Calculated properties

Task: estimate the r2SCAN+U result for 12R-FeLiRb2F6 (space group R-3m).
Answer: min ω_opt(Γ) over both magnetic orders 56 cm⁻¹ and zone-center phonon frequency shift due to spin-phonon coupling 0 cm⁻¹

Q: What does r2SCAN meta-GGA give for NbCa2O4 (space group Pbam)?
A: The min ω_opt(Γ) over both magnetic orders is 103 cm⁻¹ and the zone-center phonon frequency shift due to spin-phonon coupling is 35 cm⁻¹.